Computed values

r2SCAN-D4/SMD//B3LYP-D4 run on cleavage of the Ti–O bond by aqueous Cl⁻ in the Ti(OH)₃-OTi(OH)₃ cluster model of TiO₂, 3 further explicit waters, etchant at 1 mol/L, a path on which the metal first binds the new group (remark: this method missed its lab check; includes the metal's uptake of water; the metal may hold too few waters; forms with a further bridge, which can be much lower, were left out) finished: complexation free energy at 25 °C (reactant complex minus separated reactants) = -15.2 kJ mol⁻¹, Gibbs free energy of the first transition state (Ti-Cl bond formation) relative to the separated reactants at 25 °C = 47.2 kJ mol⁻¹, Gibbs energy with respect to the infinitely separated reactants of the intermediate with the bond intact and a new group other than water coordinated to the metal at 25 °C = 29.7 kJ mol⁻¹, Gibbs free energy of TS2 (Ti–O bond cleavage) relative to the separated reactants at 25 °C = 45.2 kJ mol⁻¹, relative Gibbs energy of the post-reaction complex (25 °C, separated reactants as zero) = 29.2 kJ mol⁻¹
B3LYP-D4/C-PCM run on first intermediate in the aqueous cleavage of the Ge-O bond of Ge(OH)2F-OSiH3 (a cluster model of SiGe's oxide) by HCl, 3 further explicit waters, etchant at 1 mol/L, its parts already together, associative path; at this point: adduct finished: Ge–O(leaving group) distance = 1.777 Å, new Ge–Cl bond length = 2.378 Å, bond angle between the newly attached and departing groups = 93 deg
r2SCAN run on charge-compensated Yb-doped tetragonal ZrO₂ (P42/nmc) with Yb on 12.5% of cation sites and vacancies on 3.12% of O sites, stress-free, one quasi-random Zr28Yb4O62 cell (remark: the same calculation in r2SCAN+rVV10 missed its lab check) finished: total energy difference with respect to the polar Pca2_1 polymorph = -29.7 meV per formula unit
r2SCAN+rVV10 run on low-cristobalite SiO₂(101) with 4.9 single silanol groups per square nanometre, reaction O-SiH2(NEt2)* + NH3 → O-SiH2(NH2)* + HNEt2 (co-reactant's ligand exchange; following O-H* + SiH2(NEt2)2 → O-SiH2(NEt2)* + HNEt2; the grafted Si is bonded to one O of the surface), 1.63 nm² cell (remark: the saddle covers only part of the step) finished: zero-point energy correction to the activation energy from the adsorbed state = 0.05 eV, ZPE(TS) − ZPE(separated reactants) = 0.14 eV